Simulation summary

## a-AlF3, reaction Al* + 3 F* + 2 SiI4(g) → Al vacancy + AlFI2(g) + 2 SiFI3(g) at a top Al atom (originally bonded to 5 F), A = 1.39 nm² per surface cell
r2SCAN+rVV10 results
remark: this method missed its lab check on which materials etch; one site of one small amorphous model
total reaction energy per atom removed: 3.89 eV

## crystalline LaF3 (P-3c1), etch reaction LaF3(s) + TMEDA(g) → LaF3(TMEDA)(g) (TMEDA = tetramethylethylenediamine)
HSE06-D3(BJ)//r2SCAN+rVV10 results
remark: only r2SCAN+rVV10 has a lab check's verdict
total reaction energy per atom removed: 2.64 eV

## crystalline YF3 (Pnma), etch reaction YF3(s) + 2 Hhfac(g) → YF(hfac)2(g) + 2 HF(g)
HSE06-D3(BJ)//r2SCAN+rVV10 results
remark: only r2SCAN+rVV10 has a lab check's verdict
total reaction energy per atom removed: 3.08 eV

## MgCl2(10-14) slab, reaction Mg* + 2 Cl* + 2 THF(g) → Mg vacancy + MgCl2(THF)2(g) at a top Mg atom (originally bonded to 5 Cl), A = 1.56 nm² per surface cell
rev-vdW-DF2//r2SCAN+rVV10 results
remark: not checked against measurements
total reaction energy per atom removed: 0.82 eV

## crystalline HfF4 (C2/c), etch reaction HfF4(s) + Hacnac(g) → HfF3(acnac)(g) + HF(g) (acnac = 4-iminopent-2-en-2-olate)
r2SCAN+rVV10 results
total reaction energy per atom removed: 2.47 eV

## β-ZrF4(-111), reaction Zr* + 4 F* + H(Me2amd)(g) → Zr vacancy + ZrF3(Me2amd)(g) + HF(g) (Me2amd = N,N'-dimethylacetamidinate) at a top Zr atom (originally bonded to 6 F), 1.80 nm² cell
RPBE//r2SCAN+rVV10 results
remark: r2SCAN+rVV10 missed its lab check on which materials etch
total reaction energy per atom removed: 1.08 eV

## NiCl2(10-14), reaction Ni* + 2 Cl* + 2 H2O(g) → Ni vacancy + Ni(OH)2(g) + 2 HCl(g) at a top Ni atom (originally bonded to 5 Cl), 1.44 nm² cell
ωB97M-V//r2SCAN+rVV10 results
remark: r2SCAN+rVV10 missed its lab check on which materials etch
total reaction energy per atom removed: 5.18 eV

## crystalline LaCl3 (P63/m), etch reaction LaCl3(s) + HI(g) → LaCl2I(g) + HCl(g)
r2SCAN+rVV10 results
total reaction energy per atom removed: 3.51 eV